Calculated properties

- Sr4N2HI (R-3m): r2SCAN volume 23.4 Å³ per atom
- InAsS (P21/m, monoclinic): PBEsol computed bandgap energy 0.00 eV
- BeCdSe2 (Pmc21, orthorhombic): PET-OMat-S (machine-learned potential) lowest ω_opt(Γ) (< 0 if imaginary) 44.21 cm^-1
- WRuPtNi (I-4m2, tetragonal): r2SCAN E_f -0.15 eV per atom
- BaAgBr3 (C2/m, monoclinic): r2SCAN volume 34.1 Å³ per atom
- Zn2SeTe (P3m1): PBEsol harmonic mean of the directional hole effective masses 0.233 m_0, G_VRH 25.30 GPa, VRH Young's modulus 65.96 GPa, C11 91.36 GPa, C12 41.32 GPa
- Hf8CN (Fm-3m), on the lattice of Ti8CN: r2SCAN lowest ω_opt(Γ) (< 0 if imaginary) 20.67 cm^-1
- NiSc2S4 (C2/m, monoclinic): r²SCAN+rVV10 (remark: not the ground state) net spin moment 0.00 μB per atom